Computed values

At the DFT-LDA level, hexagonal La2O3 in P-3m1 shows a mean electronic dielectric constant ε_∞ of 4.840, a static refractive index n(0) averaged over directions of 2.200 and a birefringence n_∥ − n_⊥ relative to the optic axis of -0.015. In experiments on it, the electronic permittivity is 4 (refractive index squared) and the refractive index is 1.89 (at 2000 nm).
According to MEAM (force field), LiMg in P6̄m2, No. 187 (superlattice with a 1 + 1 repeat) has an average volume per atom of 21.0 Å³/atom.
At the GGA-PBE level, CoPd in P-6m2 shows a theoretical density of 10.26 g/cm3, a mean distance to the closest neighbouring atom of 2.635 angstrom, a lattice parameter along the a axis of 2.696 angstrom, a c lattice constant of 4.253 angstrom and an average distance between Pd and its 12 nearest neighbours of 2.665 angstrom.
At the r2SCAN meta-GGA level, TaWMo₂As₂P₂ in Pmm2, No. 25 (superlattice with a 2 + 2 repeat) shows an E_form of -0.47 eV per atom.
According to HSEsol, a nanosheet of PbSb₂Te₄ (two monolayers stacked with a 180° twist, tellurium above antimony) (remark: doubtful: the run may have ended in a false, metastable or unconverged electronic or spin state) has an electron affinity (EA) of 4.36 eV.
According to HSE06@PBE, a nanosheet of ordered GaTe₀.₅Se₀.₅ (bilayer, 0° twist, Se at the hollow site) has a calculated band gap of 1.57 eV.
At the HSE06@PBE level, a sheet of Bi2Se2Te (two layers, parallel, Se over Se) shows an electron affinity (EA) of 4.55 eV.
At the rev-vdW-DF2 level, a nanosheet of MoTe₂ (molybdenum(IV) telluride) (2L, θ = 180°, Te-over-hollow registry) shows a lattice parameter along the a axis of 3.535 angstrom, a mean distance to the closest neighbouring atom of 2.730 angstrom, a thickness between the outermost atoms of 10.84 angstrom and a center-to-center interlayer distance of 7.216 angstrom.
According to BLYP+D3(BJ), a nanosheet of ordered InSe₀.₅S₀.₅ (two monolayers stacked with a 180° twist, sulfur above selenium) (remark: doubtful) has an electron affinity (EA) of 4.30 eV.
At the PET-OMAD-S (machine-learned potential) level, ScVSi₂ in Pmn2₁, No. 31 shows an average volume per atom of 15.0 Å³/atom.
At the DFT-LDA level, Zn2AlInP2S2 in R3m (1 + 1 superlattice) shows an electron band mass of 0.14 m_e.
At the r2SCAN meta-GGA level, HfZrGeSiO8 in I-4 (1 + 1 superlattice) (remark: doubtful) shows an electron band mass of 2.86 m_e.
At the PET-MAD-S 1.6 (machine-learned potential) level, cubic aluminium arsenide shows an empirical Vickers hardness estimate of 6.041 GPa, a polycrystalline P-wave velocity of 5.737 km/s, a polycrystalline transverse sound velocity of 3.292 km/s and an elastic Debye temperature θ_D of 383.3 K. As measured, it has a microindentation hardness of 5 GPa (sphalerite, 50 g load), a longitudinal speed of sound of 5.7 km/s (approximate, derived from GaAs/AlAs superlattice line frequencies with elastic model, along growth axis, Raman folded acoustic phonons) and a Debye temperature of 417 K (sphalerite).
According to HSE06 hybrid DFT, a nanosheet of MoS₂ (moly disulfide) (bilayer, 0° twist, S at the hollow site) (remark: doubtful) has an IP of 5.77 eV.
According to GGA-PBEsol, MnFe₆Co in Amm2, No. 38 has an E_form of 0.03 eV per atom.
At the HSE06@PBE level, a sheet of InGaS2 (two layers, parallel, S over S) shows a calculated lowest direct band-gap energy E_dir of 2.429 eV.